Simulation summary

crystal  case  theory  remark  isotropic ⁶⁹Ga hyperfine coupling a [MHz]  axial ⁶⁹Ga hyperfine coupling b (A∥ = a + 2b) [MHz]
hexagonal gallium(III) nitride  (F_i–Ge_Ga) defect complex, charge +1, spin 1/2, about C1 symmetry, nucleus: Ga with 4 N at 1.94 to 2.00 Å, 1.94 Å from the atom with the most spin  HSE06  this charge is never the stable one; the isotropic part lacks core polarization  -76.5  -1.84